Compound & Space group & Theory & ε′(633 nm) & Imaginary part of the dielectric function at 633 nm \\
\hline
CHf$_{3}$NSn & P-3m1 & r2SCAN & -2.9 & 25 \\
Ru$_{5}$V$_{2}$W & Pbam & r2SCAN & 15 & 50 \\
Pd$_{3}$Pt$_{4}$Sb & I4/mmm & r2SCAN & -11 & 23 \\
As$_{4}$LaSr$_{2}$Zn$_{2}$ & C2/m & r²SCAN+rVV10 & 13 & 4.0 \\
Au$_{2}$BaGaGe & P4/nmm & r2SCAN & -7.0 & 17 \\
Sc3CF3 & R-3 & r²SCAN+rVV10 & 4.1 & 2.3 \\
Au$_{5}$IrMg$_{6}$ & Cmmm & r2SCAN & -20 & 16 \\
HfY & P-6m2 & r2SCAN & 3.6 & 26 \\